Computed values

LuNiC2 (P4/nmm) / DFT-r2SCAN / bulk modulus: 192 GPa
AlPtAgTi (I-4m2) / DFT-PBEsol / bulk modulus: 170 GPa
TlSrO6I (P312) / DFT-r2SCAN / bulk modulus: 85 GPa
AlNb2N (P63/mmc) / PET-OMat-S (machine-learned potential) / bulk modulus: 183 GPa
PbHgSrBa (F-43m) / BEEF-vdW / bulk modulus: 24 GPa
Ag2Li7 (P-31m) / DFT-r2SCAN / bulk modulus: 25 GPa
Ni3Pt3Mn2 (P1) / PET-OMat-S (machine-learned potential) (remark: doubtful) / bulk modulus: 163 GPa
ZrTaSe2 (P63/mmc) / DFT-HSE06 / bulk modulus: 100 GPa
BiTeF (P63mc) / r2SCAN+D3(BJ) / bulk modulus: 34 GPa
BiZnCaSb (I4/mmm), on the lattice of SrZnBiSb / PET-OMat-S (machine-learned potential) / bulk modulus: 18 GPa
Ni4VHf (Pmmn) / PET-OMat-S (machine-learned potential) / bulk modulus: 173 GPa
Hg3Mg2BaO6 (C2/m) / DFT-r2SCAN / bulk modulus: 80 GPa
NiAs-type aluminium arsenide / BLYP / bulk modulus: 65 GPa; vs observed: bulk modulus = 73 GPa (NiAs type, high-pressure phase, extrapolated to zero pressure, EDXD)
YCaNa3S4 (P-43m) / DFT-PBEsol / bulk modulus: 42 GPa
Ti2HfC (P63/mmc) / DFT-PBEsol / bulk modulus: 139 GPa
bismuth selenide bromide (BiSeBr) (P63mc) / HSE06+D3 / bulk modulus: 16 GPa